Crystal	Symmetry	System	Method	Remark	Result
Ba2TiRuO6	P4/mmm	neutral Ti-on-Ba antisite, 30-atom cell	DFT (PBEsol)	-	spin polarisation near the Fermi level 6.46 %
Cu$_{2}$KSe$_{4}$Ta	Pm, monoclinic	neutral Cu-on-Ta antisite, pure-element reservoirs, 32-atom supercell	WC	doubtful: it includes the strain energy of another functional's geometry	formation energy 4.34 eV
Fe2B2O5	P-1	-	DFT (r2SCAN)	-	density of states within about 0.4 eV of the Fermi level 0.124 states/eV per atom; spin polarisation near the Fermi level -100 %; largest spin moment on one atom 3.670 μB
MgS$_{2}$SeZn$_{2}$	P3m1, trigonal	neutral Zn vacancy (site 2 of 4), 48-atom simulation cell	DFT (r2SCAN)	-	mean outward shift of the defect site's first shell of neighbours -0.019 Å; largest shift of a host atom 0.263 Å
In$_{2}$Te$_{3}$	Cm, monoclinic	As substitutional on Te (3-fold site), 1/21 substitution	hybrid DFT (HSE06)	doubtful: it includes the strain energy of another functional's geometry	substitution energy 1.04 eV
Ge$_{2}$PdY$_{3}$Zn$_{3}$	P$\bar{6}$2m, hexagonal	(10$\bar{1}$0)-oriented surface, 17.8 Å thick layer	DFT (PBEsol)	-	work function 3.11 eV
Ag$_{8}$In$_{3}$	C2/m, monoclinic	-	r²SCAN+D3(BJ)-ATM+SOC	doubtful: it includes the strain energy of another functional's geometry	formation energy -0.05 eV per atom
CsLiO$_{4}$Se	F$\bar{4}$3m, cubic	-	MACE-MPA-0 (machine-learned potential)	without LO-TO splitting	highest zone-center phonon frequency 837 cm⁻¹
Al$_{3}$CuGa$_{4}$La$_{2}$	C222, orthorhombic	Sn substitutional on Ga (site 2 of 3), 1/12 substitution	DFT (PBEsol)	-	substitution energy 0.75 eV
Cu$_{2}$HgS$_{2}$Se$_{2}$Si	C2, monoclinic	neutral Si-on-Cu antisite, 32-atom simulation cell	hybrid DFT (HSE06)	-	calculated widest gap near the Fermi level 1.109 eV; calculated gap between filled and empty levels 0.000 eV
MgPtRh$_{2}$	P4/mmm, tetragonal	neutral Pt vacancy, 32-atom simulation cell	DFT (r2SCAN)	-	density of states within about 0.4 eV of the Fermi level 0.849 states/eV per atom
Au$_{3}$In$_{3}$Pd$_{2}$	P31m, trigonal	neutral Au-on-Pd antisite, 24-atom simulation cell	DFT (r2SCAN)	-	density of states within about 0.4 eV of the Fermi level 0.238 states/eV per atom
BrC$_{2}$CsN$_{2}$Ni	I4/mmm, tetragonal	-	r²SCAN+rVV10	-	largest spin moment on one atom 1.614 μB
CrIr$_{6}$Ru	P4/mmm, tetragonal	Ni substitutional on Ru, 1/4 substitution	DFT (r2SCAN)	doubtful	lattice constant a 5.391 Å; lattice constant c 3.817 Å; mean distance from the doped site to its 12 nearest neighbours 2.701 Å; change in volume per atom -0.556 %
Li2TlAlSe4	C2	-	DFT (PBEsol)	-	calculated band gap 1.57 eV
CuGaN$_{2}$Ti$_{4}$	P$\bar{6}$m2, hexagonal	Co substitutional on Cu, 1/4 substitution	DFT (r2SCAN)	-	density of states within about 0.4 eV of the Fermi level 0.557 states/eV per atom